Simulation summary

| Compound | Space group | Case | Theory | Remark | Result | observed |
|---|---|---|---|---|---|---|
| hexagonal BaBi₂S₄ | P6̄, hexagonal | - | r²SCAN+rVV10 | - | bulk modulus B 54 GPa | - |
| monoclinic Bi₃AsSe₃ | P2₁/m, monoclinic | - | r²SCAN | - | calculated energy band gap 0.73 eV | - |
| orthorhombic RbTlSe₃ | Cmc2₁, orthorhombic | (010) surface plane | r²SCAN | - | ionization potential 3.65 eV | - |
| Ti4TaAl3 | I4/mcm | - | r²SCAN | - | E_f -0.32 eV per atom | - |
| cubic Y₁₆Rh₁₅As | Fm3̄m, cubic | - | r²SCAN | - | mass per unit volume 7.84 g/cm³; decomposition energy (negative if stable) 53 meV per atom; atomisation energy per atom 5.58 eV per atom; D(EF) 0.41 per eV per atom | - |
| orthorhombic Ba₄AsBr₅ | Immm, orthorhombic | - | r²SCAN+rVV10 | - | mass per unit volume 4.29 g/cm³; decomposition energy (negative if stable) 50 meV per atom; atomisation energy per atom 4.18 eV per atom | - |
| spinel Sn3N4 | Fd-3m | - | r²SCAN | - | modulus of rigidity (G) 107 GPa; E-modulus 270 GPa | shear modulus = 64 GPa (γ, spinel, nanoindentation) |
| InSnSe3 | P-31m | - | r²SCAN+rVV10 | - | volume 27.8 Å3/atom | - |
| Li5Ni7O12 | P1 | - | r²SCAN | - | volume 8.5 Å3/atom | - |
| monoclinic BaPbSi₂O₆ | P2₁, monoclinic | (101) surface plane | r²SCAN | - | surface energy γ 0.73 J/m2 | - |
| hexagonal Ni₃In | P6₃/mmc, hexagonal | (101̄0) surface plane | r²SCAN | - | r2SCAN E_ads(H₂S, molecular) -0.63 eV | - |
| Mg6AgIn3 | P21/m | - | r²SCAN | - | magnetic moment 0.00 μB per atom | - |
| CaSnO3 | Cmcm | put: Y, on: Ca, density: saturated, kelvin: 300, level: hse06-edges | py-sc-fermi, on r²SCAN's energies with HSE06's band edges | - | common logarithm of the number of conduction electrons per cubic centimetre at room temperature 16.2; log10 of the dissolved n-type dopant concentration (atoms/cm³) 17.6; depth of EF below the CBM at room temperature 0.15 eV | - |
| trigonal La₂AgIn₃ | P3m1, trigonal | (0001) surface plane | r²SCAN | - | surface energy γ 0.99 J/m2 | - |
| antiperovskite La3AlN | Pm-3m | - | PBEsol | - | mass per unit volume 5.99 g/cm³; decomposition energy (negative if stable) -49 meV per atom; D(EF) 0.52 per eV per atom | - |
| MgGa2GeN4 | I-42m | - | derived from a search for surface states (r²SCAN) | - | surface band gap as a percentage of the bulk gap at the semi-local level 80 % | - |
| monoclinic NiFeV₄O₁₂ | C2, monoclinic | - | r²SCAN+U | - | bulk modulus B 67 GPa | - |
| LiScSiO4 | Pnma | - | r²SCAN | - | energy of the self-trapped hole level above the valence band maximum 2.12 eV; energy gain upon hole self-trapping 0.804 eV | - |
| monoclinic PtTe₅ | P2/m, monoclinic | (100) surface plane | r²SCAN | - | E_vac − EF 4.96 eV | - |
| rhombohedral CdAlAsSe | R3m, rhombohedral | - | derived from a search for surface states (r²SCAN) | - | surface band gap as a percentage of the bulk gap at the semi-local level 100 % | - |
| orthorhombic AgMgGaTe₃ | C222₁, orthorhombic | - | r²SCAN+rVV10 | - | magnetic moment 0.00 μB per atom | - |
| Tm2AlTe | Cmcm | - | r²SCAN | 4f moments left out | magnetic moment 0.00 μB per atom | - |
| monoclinic Cu₂CdIn₂Se₅ | Cm, monoclinic | - | r²SCAN+rVV10 | - | mass per unit volume 5.73 g/cm³; decomposition energy (negative if stable) 11 meV per atom; atomisation energy per atom 3.40 eV per atom | - |
| tetragonal Sc₅Mo₂ | I4/mmm, tetragonal | - | r²SCAN | - | mass per unit volume 4.51 g/cm³; decomposition energy (negative if stable) 50 meV per atom; atomisation energy per atom 4.44 eV per atom; D(EF) 0.63 per eV per atom | - |
| tetragonal Sr₂HfO₄ | P4₂/ncm, tetragonal | neutral oxygen vacancy, oxygen-rich environment | r²SCAN | - | defect formation enthalpy ΔHf 6.69 eV | - |
| Ag2HgGeTe2S2 | C2 | interstitial H | the study of a defect in HSE06 (with r²SCAN+rVV10's lattice and size correction) | - | HSE06 formation energy of H_i⁺ at the VBM (H₂ gas reference) 0.58 eV | - |
| monoclinic divanadium pentoxide | C2/m, monoclinic | substitutional titanium on the vanadium site | the study of a defect in HSE06 (with r²SCAN+rVV10's lattice and size correction) | - | donor level below the CBM (HSE06) 1.60 eV; EA − E_VBM of the defect (HSE06) 1.69 eV; HSE06 depth of the defect's deepest level from the nearer band edge 1.60 eV | - |
| LaNi3CuZn | P2/m | - | r²SCAN | - | volume 14.8 Å3/atom | - |
| NaMg(SO4)F | C2/c | - | HSE06 | - | calculated energy band gap 7.88 eV | - |
| AgCuCdSnSe4 | I-4 | - | r²SCAN | - | volume 26.2 Å3/atom | - |
| orthorhombic La₂ZrN | Immm, orthorhombic | - | r²SCAN+rVV10 | - | E_f -0.82 eV per atom | - |
| monoclinic Ti₃Al₇ | C2/m, monoclinic | - | r²SCAN | - | volume 15.7 Å3/atom | - |